Calculated properties

Q: What does r2SCAN give for Al1 Rh2 Ta1 (I4/mmm)?
A: The per-atom electron population of the occupied Rh(4d) states is 8.3, the barycentre of the filled part of the Rh 4d band referenced to the Fermi energy is -3.67 eV, the per-atom electron population of the occupied Ta(5d) states is 3.8, the barycentre of the filled part of the Ta 5d band referenced to the Fermi energy is -3.75 eV, the per-atom electron population of the occupied Al(3p) states is 2.3 and the barycentre of the filled part of the Al 3p band referenced to the Fermi energy is -4.17 eV.

Task: estimate the r2SCAN result for As1 Cl2 Gd3 S5 (Cc).
Answer: magnetic moment 0.64 μB/atom

Q: What does r2SCAN give for Ag3Sn4 (C2/m)?
A: The unscreened plasma frequency is 6.39 eV, the square root of the mean-square Fermi velocity is 10.2 ×10⁵ m/s, the ρλ is 12.9 ×10⁻¹⁶ Ω m², the ω_p,min is 5.98 eV, the maximum Drude plasma frequency is 6.79 eV and the ρ × λ (best axis) is 11.4 ×10⁻¹⁶ Ω m².

Task: estimate the r2SCAN result for C3 In1 Ta4 (P63/mmc).
Answer: interband imaginary permittivity ε″ at 0.5 eV 38, interband imaginary permittivity ε″ at 0.75 eV 22, interband imaginary permittivity ε″ at 1 eV 21, interband imaginary permittivity ε″ at 1.25 eV 18, interband imaginary permittivity ε″ at 1.5 eV 25 and interband imaginary permittivity ε″ at 2 eV 29

Q: What does r2SCAN give for Ga2 In1 Sc2 (P4/mbm)?
A: The Sc-3d N(E_F) per eV per Sc atom is 0.84, the In-5s N(E_F) per eV per In atom is 0.051, the In-5p N(E_F) per eV per In atom is 0.18, the Ga-4s N(E_F) per eV per Ga atom is 0.034 and the Ga-4p N(E_F) per eV per Ga atom is 0.32.

Q: What does r2SCAN give for YSnF7 (P21/c)?
A: The K_0 is 53 GPa.

Task: estimate the r²SCAN+rVV10 result for K3 Po2 Tl1 (Ibam).
Answer: atomic volume 41.4 Å3/atom

Task: estimate the r2SCAN result for Al1 Ga1 Sc1 (P-6m2).
Answer: per-atom electron population of the occupied Al(3p) states 2.2 and barycentre of the filled part of the Al 3p band referenced to the Fermi energy -3.57 eV